First-principles data

Zr3SnO8 (space group I-42m) by HSE12 (remark: doubtful: it includes the strain energy of another functional's geometry) -> ZrO$_{2}$–SnO$_{2}$ mixing energy (P42/nmc endmembers as reference) -12.32 meV per atom
ZrSn$_{3}$O$_{8}$ (zirconium tin oxide) (space group No. 121) by LDA (remark: doubtful: it includes the strain energy of another functional's geometry) -> ZrO$_{2}$–SnO$_{2}$ mixing energy (P42/nmc endmembers as reference) -5.842 meV per atom
ZrSnO4 (space group I41/a) by rigid-ion Morse (force field) (remark: doubtful: the cell and its end members may not have kept one structure) -> ZrO$_{2}$–SnO$_{2}$ mixing energy (P42/nmc endmembers as reference) 11.34 meV per atom